Ta4W5 (P-3m1) was studied in TM, where its N(E) within ~0.2 eV of E_F equals 0.669 states/eV per atom.

Within r²SCAN, Na2Tl2Se5S (Cm) (remark: doubtful: it relaxed to a cell whose proportions differ from the given one's by over 8%) is found to have a static dielectric constant ε_0 of 18.3.